Calculated properties

[HSE06] wurtzite magnesium oxide, (11-20) slab, 16.5 Å slab: IP = 6.7 eV [experiment: MgO (Fm-3m): ionisation energy 6.7 eV (MIES)]
[HSE06@PBE] trigonal B2NP in #156, (11-20) slab, 4.3 Å slab: IP = 5.9 eV
[PBE] monoclinic magnesium metasilicate in #12, (100) slab, 15.6 Å slab: IP = 6.6 eV
[rev-vdW-DF2] tetragonal ordered Sc0.5Al0.5N in #141, (001) slab, 8.4 Å slab: IP = 4.0 eV